Computed values

cubic GaAs(111)A on top of hexagonal PrBr3(10-10), coincidence cell 2
functional: r2SCAN+rVV10
shortest interatomic distance across the interface: 2.90 Å

trigonal Ge2Sb2Te5(0001) on top of triclinic HfZrO4(001) [baddeleyite (001)]
functional: r2SCAN+rVV10
work of separation: 0.386 J/m²
shortest interatomic distance across the interface: 3.00 Å
dipole potential step across the interface: -0.345 eV

6H SiC(10-10)/tetragonal CuAlS2(101) stack
functional: r2SCAN+rVV10 with HSE06 band edges
band offset VBM(SiC) − VBM(CuAlS2): -0.0501 eV
band offset CBM(SiC) − CBM(CuAlS2): -0.271 eV

AlxGa1−xN (x = 0.125)/AlxGa1−xN (x = 0.6875) heterojunction on GaN(0001)
functional: HSE06 with spin–orbit coupling
band offset CBM(Al0.6875Ga0.3125N) − CBM(Al0.125Ga0.875N): 0.683 eV
calculated E_g(Al0.125Ga0.875N): 3.47 eV
calculated E_g(Al0.6875Ga0.3125N): 4.45 eV

InxGa1−xAs (x = 0.3125)/GaAs1−xPx (x = 0.6875) heterojunction on GaAs(001)
functional: HSE06 with spin–orbit coupling
band offset CBM(GaAs0.3125P0.6875) − CBM(In0.3125Ga0.6875As): 0.467 eV
band offset VBM(In0.3125Ga0.6875As) − VBM(GaAs0.3125P0.6875): 0.311 eV
calculated E_g(In0.3125Ga0.6875As): 0.878 eV
calculated E_g(GaAs0.3125P0.6875): 1.66 eV

α-B6O(0001) on top of monoclinic InTaO4(010)
functional: r2SCAN+rVV10
work of separation: 3.35 J/m²
shortest interatomic distance across the interface: 1.42 Å
dipole potential step across the interface: 1.24 eV

orthorhombic Nb5B6(010) contact to X1-La2SiO5(010), coincidence cell 2
functional: r2SCAN+rVV10 with HSE06 band edges
remark: this method failed a lab check: a barrier's change between two metals on one substrate
n-SBH: 1.28 eV
p-SBH: 4.96 eV

Pm-3m FeRh(110) on P-3m1 TiS2(0001)
functional: r2SCAN+rVV10
remark: this method failed a lab check: work of separation
work of separation: 1.78 J/m²

film of Ir(111) on BeAl2O4(101)
functional: r2SCAN+rVV10 with HSE06 band edges
n-SBH: 5.03 eV

rhombohedral Sb2Te2Se(0001)/cubic C(111) stack
functional: r2SCAN+rVV10 with HSE06 band edges
band offset VBM(Sb2Te2Se) − VBM(C): 1.37 eV
band offset CBM(Sb2Te2Se) − CBM(C): -3.73 eV

hexagonal Zr3Al3C5(0001) on top of bcc W(111)
functional: r2SCAN+rVV10
work of separation: 3.37 J/m²
shortest interatomic distance across the interface: 2.15 Å
work function difference (Zr3Al3C5 minus W): -1.48 eV

Co2 Fe8 Ga1 in C2/m, (10-1) face
functional: DFT (r2SCAN)
work function: 4.51 eV

AuAl2 on top of AlGaAs2(001)
functional: DFT (r2SCAN)
interface energy E_int: 0.974 J/m²

tungsten in nickel at 550 K
functional: DFT (r2SCAN)
free energy of grain boundary segregation: -0.230 eV
segregation energy at the most favourable site: -0.294 eV
change in crystal volume due to one solute atom: 5.21 Å3

Pca21 ZrO2(110) on P-4m2 AlInP2(100) [zincblende (110)]
functional: r2SCAN+rVV10 with HSE06 band edges
band offset VBM(ZrO2) − VBM(AlInP2): -3.03 eV
band offset CBM(ZrO2) − CBM(AlInP2): 0.284 eV

fcc Ag(111) on top of chalcopyrite CaGeN2(101)
functional: r2SCAN+rVV10
remark: this method failed a lab check: work of separation
work of separation: 1.19 J/m²

P63/mcm Zr5Al3C(10-11) on P-3m1 Sm2O2Se(01-11)
functional: r2SCAN+rVV10 with HSE06 band edges
remark: this method failed a lab check: a barrier's change between two metals on one substrate; 4f levels left out
n-SBH: 0.868 eV
p-SBH: 2.10 eV

Mg2 S1 Se2 Zn1 in Cmc2_1
functional: DFT (r2SCAN)
mean atomic volume: 23.9 Å3/atom

tetragonal Bi2O2Te(101)/cubic GaP(110) stack
functional: r2SCAN+rVV10 with HSE06 band edges
band offset VBM(Bi2O2Te) − VBM(GaP): 0.480 eV
band offset CBM(Bi2O2Te) − CBM(GaP): -1.53 eV

cubic ScPd3(100) on top of rhombohedral NaLuS2(10-14)
functional: r2SCAN+rVV10
shortest interatomic distance across the interface: 2.56 Å
dipole potential step across the interface: 0.774 eV

Al on Ga2AsP(001)
functional: r2SCAN with HSE06 band edges
remark: this method failed a lab check: a barrier's change between two contacts on one III–V crystal; this method failed a lab check: a barrier's change between two nitrides or other such compounds on Si or Ge
n-SBH: 1.10 eV
p-SBH: 0.703 eV

cubic LuS(100) on top of orthorhombic InVO4(010), coincidence cell 2
functional: r2SCAN+rVV10
shortest interatomic distance across the interface: 2.05 Å
dipole potential step across the interface: -4.06 eV

amorphous HfO2 with a Ta3Ru metal gate
functional: r2SCAN with HSE06 band edges
remark: a learned potential made the glass; doubtful
p-SBH: 4.04 eV

cubic ScPtSb(110) on top of tetragonal Sr2ZnN2(001)
functional: r2SCAN+rVV10
work of separation: 1.09 J/m²
shortest interatomic distance across the interface: 2.07 Å
dipole potential step across the interface: 2.63 eV

calcium hydride iodide in P4/nmm
functional: r2SCAN+rVV10
work of adhesion to Ag(001) (r2SCAN+rVV10): 0.40 J/m²
interface energy with Ag(001) (r2SCAN+rVV10): 1.01 J/m²
r2SCAN+rVV10 wetting ratio with Ag(001): 0.15

cubic HfN(100) on top of cubic TiN(100)
functional: r2SCAN+rVV10
work of separation: 1.36 J/m²
shortest interatomic distance across the interface: 2.33 Å
work function difference (HfN minus TiN): -0.644 eV

zircon-type TbAsO4(100) on top of hexagonal MoTe2(0001)
functional: r2SCAN+rVV10
work of separation: 0.369 J/m²
shortest interatomic distance across the interface: 3.16 Å
dipole potential step across the interface: 0.122 eV

bcc Mo(110) on top of L12 NbIr3(110)
functional: r2SCAN+rVV10
work of separation: 5.71 J/m²
shortest interatomic distance across the interface: 2.51 Å
work function difference (Mo minus NbIr3): 0.0462 eV

tetragonal SrHBr(001) on top of hexagonal CdSe(10-10)
functional: r2SCAN+rVV10
work of separation: 0.273 J/m²
shortest interatomic distance across the interface: 3.42 Å
dipole potential step across the interface: -0.0155 eV

cubic KMgF3(100) on top of cubic Ge(100), coincidence cell 4
functional: r2SCAN+rVV10
work of separation: 0.303 J/m²
shortest interatomic distance across the interface: 1.94 Å
dipole potential step across the interface: -0.622 eV

rock-salt TiN in Fm-3m, partner: Zn(0001), face: (0 0 1)
functional: r2SCAN+rVV10
work of adhesion to Zn(0001) (r2SCAN+rVV10): 1.09 J/m²
r2SCAN+rVV10 wetting ratio with Zn(0001): 0.92
interface energy with Zn(0001) (r2SCAN+rVV10): 1.29 J/m²

HgxCd1−xS (x = 0.4375)/HgxCd1−xS (x = 0.0625) heterojunction on InP(001)
functional: HSE06 with spin–orbit coupling
band offset CBM(Hg0.0625Cd0.9375S) − CBM(Hg0.4375Cd0.5625S): 0.436 eV
band offset VBM(Hg0.4375Cd0.5625S) − VBM(Hg0.0625Cd0.9375S): 0.258 eV
calculated E_g(Hg0.4375Cd0.5625S): 1.27 eV
calculated E_g(Hg0.0625Cd0.9375S): 1.96 eV